Relaxed structures from a DFT study of the aqueous cleavage of the Si-Si bond of SiH(OH)-Si on an edge of a ten-atom cage cut from silicon and capped with H, as on a (100) face (a cluster model of silicon) by water (helped by H3PO4); 3 further explicit waters

They can include metastable forms and fragments. Learned potentials proposed many of the starting structures.

The reactants' complex (27 H, 9 O, 1 P and 10 Si atoms, singlet), relaxed in B3LYP-D4 in a continuum of water:
47
pbc="F F F"
O -1.011 1.745 -0.631
Si -0.514 1.245 0.884
Si 1.129 -0.437 0.801
Si 0.334 -2.439 -0.131
Si -1.578 -3.149 1.031
Si -0.978 -3.6 3.256
Si -0.108 -1.658 4.247
Si 1.747 -0.901 3.022
Si -1.788 -0.019 4.238
Si -2.408 0.47 2.027
Si -3.214 -1.467 0.975
O 2.772 3.318 -0.321
O 0.878 1.936 -4.73
P 1.417 1.523 -3.317
O 0.966 0.039 -3.039
O 2.952 1.456 -3.541
O 0.983 2.454 -2.226
O -1.637 -0.001 -2.6
O 4.416 1.504 -1.459
O -1.675 1.538 -4.892
H -0.285 2.065 -1.237
H 0.074 2.407 1.615
H 2.328 0.037 0.053
H 1.392 -3.482 -0.007
H 0.019 -2.287 -1.574
H -2.117 -4.388 0.398
H -2.167 -4.064 4.024
H 0.038 -4.688 3.286
H 0.301 -1.947 5.652
H 2.812 -1.942 3.043
H 2.299 0.324 3.666
H -2.973 -0.512 4.993
H -1.302 1.22 4.907
H -3.46 1.529 2.018
H -4.448 -1.94 1.662
H -3.57 -1.162 -0.44
H 2.431 3.122 0.564
H 3.905 2.151 -0.902
H -0.133 1.833 -4.835
H -0.018 -0.08 -2.856
H 2.057 3.048 -0.945
H -1.617 0.573 -1.795
H -2.123 -0.804 -2.359
H 4.354 0.659 -0.985
H 3.55 1.445 -2.696
H -1.827 0.984 -4.09
H -2.203 2.34 -4.755

The products' complex (27 H, 9 O, 1 P and 10 Si atoms, singlet), relaxed in B3LYP-D4 in a continuum of water:
47
pbc="F F F"
O -0.823 -0.319 1.188
Si 0.236 -0.578 2.424
Si 2.406 0.088 1.818
Si 2.633 -0.089 -0.514
Si 1.462 1.541 -1.739
Si 2.159 3.648 -0.969
Si 1.643 3.85 1.312
Si 2.894 2.276 2.518
Si -0.65 3.473 1.72
Si -1.847 3.082 -0.258
Si -0.895 1.528 -1.745
O 0.149 -1.847 -3.25
O -0.579 -2.241 -0.637
P -1.44 -3.409 -0.269
O -1.308 -4.655 -1.187
O -2.971 -3.055 -0.283
O -1.088 -3.972 1.158
O -3.514 -0.839 0.963
O 0.198 -2.235 2.688
O -1.111 -4.199 -3.681
H -0.598 -3.332 1.755
H -0.321 0.115 3.608
H 3.374 -0.846 2.467
H 2.273 -1.459 -0.963
H 4.073 0.12 -0.843
H 1.904 1.387 -3.157
H 1.47 4.722 -1.739
H 3.627 3.816 -1.163
H 1.997 5.22 1.785
H 4.35 2.524 2.317
H 2.607 2.408 3.974
H -1.22 4.671 2.399
H -0.799 2.329 2.655
H -1.913 4.389 -0.973
H -1.288 1.963 -3.117
H -1.473 0.183 -1.532
H -3.22 -2.2 0.215
H -2.604 -0.529 1.184
H -0.701 -0.917 0.4
H -3.245 2.677 0.059
H 1.115 -1.897 -3.309
H -1.281 -4.482 -2.208
H -3.949 -0.989 1.817
H -0.639 -3.323 -3.668
H 0.92 -2.661 3.178
H -0.051 -1.905 -2.286
H -1.963 -4.032 -4.114

An intermediate (27 H, 9 O, 1 P and 10 Si atoms, singlet), relaxed in B3LYP-D4 in a continuum of water:
47
pbc="F F F"
O -2.054 -0.469 0.28
Si -1.196 0.233 1.611
Si 1.173 0.217 1.665
Si 2.059 0.08 -0.505
Si 1.637 2.048 -1.71
Si 2.724 3.817 -0.612
Si 1.869 4.051 1.562
Si 2.19 2.048 2.731
Si -0.45 4.366 1.5
Si -1.441 2.481 0.516
Si -0.667 2.484 -1.707
O -3.354 -3.191 1.899
O -1.317 -2.478 -1.117
P -0.778 -3.739 -0.339
O 0.065 -4.591 -1.227
O -2.019 -4.56 0.158
O 0.007 -3.222 0.904
O -0.221 -1.687 -3.549
O -1.246 -1.518 2.266
O 1.167 -3.765 -3.31
H -0.494 -2.523 1.515
H -1.904 0.719 2.833
H 1.69 -0.985 2.392
H 1.485 -1.092 -1.222
H 3.533 -0.139 -0.428
H 2.174 1.923 -3.098
H 2.524 5.085 -1.37
H 4.193 3.566 -0.553
H 2.563 5.173 2.261
H 3.647 1.754 2.864
H 1.652 2.196 4.115
H -0.78 5.624 0.767
H -0.928 4.554 2.902
H -2.898 2.845 0.392
H -0.92 3.752 -2.454
H -1.344 1.4 -2.483
H -2.606 -4.062 0.836
H -0.679 -1.806 -2.686
H -1.626 -1.69 -0.537
H -2.356 0.155 -0.396
H -2.677 -2.488 2.091
H 0.645 -2.875 -3.506
H 0.294 -0.869 -3.46
H 0.996 -4.388 -4.04
H -0.953 -1.559 3.19
H -4.104 -2.725 1.498
H 0.725 -4.15 -2.438

An intermediate (27 H, 9 O, 1 P and 10 Si atoms, singlet), relaxed in B3LYP-D4 in a continuum of water:
47
pbc="F F F"
O 1.123 -1.564 0.218
Si 1.578 -1.117 1.738
Si 2.031 1.179 1.921
Si 3.438 1.908 0.172
Si 2.484 3.313 -1.456
Si 0.965 4.792 -0.456
Si -0.799 3.542 0.454
Si 0.086 2.443 2.325
Si -1.683 2.021 -1.104
Si -0.028 0.52 -1.831
Si 1.334 2.008 -3.033
O 0.284 -1.574 2.72
O -2.233 -4.421 0.573
P -1.741 -3.49 -0.559
O -0.193 -3.535 -0.64
O -2.327 -4.069 -1.863
O -2.247 -2.048 -0.389
O -1.827 -2.586 -3.875
O -2.237 -0.948 1.834
O -0.982 -4.096 2.741
H 0.786 -0.819 -0.438
H 2.741 -1.955 2.125
H 2.842 1.265 3.176
H 4.576 2.625 0.819
H 4.017 0.701 -0.485
H 3.609 4.093 -2.058
H 1.619 5.612 0.606
H 0.453 5.74 -1.488
H -1.848 4.478 0.966
H -0.933 1.549 2.947
H 0.444 3.463 3.354
H -2.372 2.849 -2.146
H -2.791 1.318 -0.383
H -0.788 -0.136 -2.977
H 2.379 1.285 -3.825
H 0.693 2.95 -4.007
H -1.339 -1.084 2.22
H 0.347 -1.382 3.671
H -1.72 -4.314 1.478
H 0.349 -2.749 -0.246
H -2.13 -3.5 -2.706
H -1.123 -2.952 -4.436
H -1.469 -1.739 -3.543
H -2.346 0.013 1.746
H -2.225 -1.571 0.561
H -0.304 -4.779 2.869
H -0.493 -3.242 2.711
